DFT results

r²SCAN+rVV10 predicts that a Th2N2Te(001) slab (space group #139) (remark: may be polar) has a surface energy of 1.75 J/m^2. r2SCAN gives the (112) surface of CaMgPb (space group Pnma) an E_vac − EF of 3.67 eV. r²SCAN+rVV10 predicts that InGeSe3 (space group #162) has a surface selenium vacancy formation energy of 1.38 eV. r²SCANh gives Ga8Zn12Cd3Ag8CaS32 (space group #1) a theoretical band gap including spin-orbit coupling of 2.72 eV, a volumetric mass density of 4.38 g/cm3 and an energy relative to competing phases of 20 meV atom⁻¹. r²SCAN+rVV10 predicts that bixbyite indium oxide (space group #206) has a volumetric mass density of 7.09 g/cm3, an energy relative to competing phases of -525 meV atom⁻¹ and a crystal binding energy relative to isolated atoms of 4.65 eV/atom. When it is measured, the density is 7.179 g/cm³ (D5_3) and the cohesive energy is 4.46 eV per atom (heats of formation). band alignment (HSE06, as a correction to r²SCAN+rVV10) predicts that a SnPb4TeS4(0001) slab (space group #160) (remark: about 0.3 eV more on a face of like energy) has a HSE06 conduction band minimum of the most stable surface referenced to the rutile TiO2 CBM of 1.07 eV. r2SCAN gives Sc5Li3Te8 (space group #166) a formation energy from the elements of -1.37 eV/atom. r²SCAN+rVV10 predicts that Cu2GeTeS2 (space group #44) has a volumetric mass density of 5.27 g/cm3, an energy relative to competing phases of 25 meV atom⁻¹ and a crystal binding energy relative to isolated atoms of 3.79 eV/atom. r2SCAN gives VSn7Al16O32 (space group #8) a volumetric mass density of 3.91 g/cm3, an energy relative to competing phases of 115 meV atom⁻¹ and a crystal binding energy relative to isolated atoms of 5.83 eV/atom. r²SCAN+rVV10 predicts that CrF3 (chromium(III) fluoride) (space group #167) has a net spin moment of 0.00 Bohr magnetons per atom. RPBE gives Zr5N2 (space group #15) (compare: elements) a volume calculated with the RPBE functional of 17.67 Å³/atom and a ΔEf (RPBE) of -0.947 eV/atom. DD-RSH-CAM gives C6ON4 (space group P21/c) a theoretical DD-RSH-CAM Eg(min. direct) − Eg(fundamental) of 0.00 eV. r²SCAN+D4 predicts that Bi2GeTe4 (space group #160) has a B0 of 31 GPa. r2SCAN predicts that inverse spinel zinc orthostannate (space group #74) (temperature: 300, carriers: electrons, doping: 19) has an AMSET electron mobility along the second-best axis at room temperature of 229 cm²/Vs, a Fröhlich scattering fraction for electrons in the impurity-free crystal at room temperature of 98 %, a 1/τ_POP (electrons, pure crystal, 300 K) of 28.8 per ps, an AMSET carrier mobility at an n-type doping level of 10¹⁹ cm⁻³ and T = 300 K of 166 cm²/Vs, an n-type electrical conductivity from AMSET at a carrier density of 10¹⁹ cm⁻³ and T = 300 K of 266 S/cm and a maximum n-type power factor along the best axis at room temperature (AMSET) of 3.7 μW/(cm K²). r2SCAN gives Mo4Sm2BaO16 (space group #15) a shear modulus of elasticity of 29 GPa and an elastic modulus of 74 GPa. PBE0 predicts that Pb8Ge7WF48 (space group #2) has a theoretical Eg of 3.05 eV. HSE06 gives GaMgAgTe3 (space group #8) a theoretical lowest direct bandgap of 1.09 eV. HSE06 gives Hf2Y2O5Se2 (space group #139) a theoretical lowest direct bandgap of 3.04 eV and a theoretical band gap including spin-orbit coupling of 2.88 eV. r2SCAN gives Zn2TcTi3 (space group #164) a mean atomic volume of 15.1 Å³/atom. r2SCAN gives YNiO3 (yttrium nickelate) (space group #62) a volumetric mass density of 6.19 g/cm3, an energy relative to competing phases of -50 meV atom⁻¹, a crystal binding energy relative to isolated atoms of 5.98 eV/atom and a D(EF) of 0.11 per eV per atom. PBEsol predicts that ZrY2N3 (space group #164) has a net spin moment of 0.00 Bohr magnetons per atom. r²SCAN+rVV10 predicts that ScBr (space group R-3m) has a degree of flatness of the equilibrium particle shape of 3.63, a Wulff area ratio A_{hkl}/A_total for the dominant form of 65 %, a Wulff-shape surface energy Σγ_hkl A_hkl/ΣA_hkl of 0.27 J/m^2 and an equilibrium morphology sphericity of 0.69. r2SCAN gives a Bi12Pt4Sr(100) slab (space group #204) a r²SCAN adsorption energy of O of 0.336 eV, a ΔE_ads(OOH) at the r²SCAN level of 2.71 eV and an atomic oxygen adsorption energy minus OOH adsorption energy from the r²SCAN meta-GGA of -2.37 eV. HSE06 gives SnAuHgCuTe4 (space group #82) a theoretical Eg of 0.00 eV.